{"compound": "Sn at the Σ7 (321)[1̄11] symmetric tilt grain boundary in bcc Mo", "system": "on a Mo site at a distance of 0.8 Å from the grain boundary plane, 1 solute atom per 0.93 nm² of boundary", "method": "r2SCAN meta-GGA", "remark": "this method missed its lab check", "solute segregation energy, referenced to a substitutional site in bulk Mo (negative values favour segregation) [eV]": -0.69}